DFT results

Q: What does a mean-field microkinetic model on optB88-vdW//rev-vdW-DF2 (worse than guessing on published processes) give for thermally driven Mo ALD on the Mo(110) substrate with dicarbonyl(cyclopentadienyl)nitrosylmolybdenum dosed first, O2 second and CH3OH third (doses: 10 Pa for 2 s then 100 Pa for 10 s then 100 Pa for 10 s, with 5 s purges) (remark: this model missed its lab check; the model has no sink for the precursor's carbon, so any that stays limits growth; saturation is unsure, as dense layers rebuild the surface; self-limited growth, with solid MoO2 favoured)?
A: The net Mo gain per ALD cycle at a substrate temperature of 300 °C is 0.78 atoms/nm² and the net Mo gain per ALD cycle at a substrate temperature of 400 °C is 0.71 atoms/nm².

Task: estimate the a mean-field microkinetic model on RPBE//rev-vdW-DF2 (worse than guessing on published processes) result for thermal ALD of Mo3Si on Si-terminated Mo3Si(110) from MoH2Cp2, then Si2Cl6, then H2 (doses: 10 Pa for 2 s then 100 Pa for 10 s then 100 Pa for 10 s, with 5 s purges) (remark: this model missed its lab check; growth from the precursor alone may be false; the model has no sink for the precursor's carbon, so any that stays limits growth; no growth of Mo3Si, with solid C favoured; that may be false, as this functional puts deposition too far uphill).
Answer: net Mo gain per ALD cycle at a substrate temperature of 300 °C 0.00 atoms/nm² and net Si gain per ALD cycle at a substrate temperature of 300 °C 0.00 atoms/nm²

Q: What does a mean-field microkinetic model on rev-vdW-DF2 (worse than guessing on published processes) give for thermal ALD of MoSi2 on Si-terminated tetragonal MoSi2(112) from MoCl4, then SiH3Cl (doses: 10 Pa for 2 s then 100 Pa for 10 s, with 5 s purges) (remark: this model missed its lab check; some by-products' volatility is assumed; saturation is unsure, as dense layers rebuild the surface; no growth of MoSi2; that may be false, as this functional puts deposition too far uphill)?
A: The net Mo gain per ALD cycle at a substrate temperature of 100 °C is 0.00 atoms/nm² and the net Si gain per ALD cycle at a substrate temperature of 100 °C is 0.00 atoms/nm².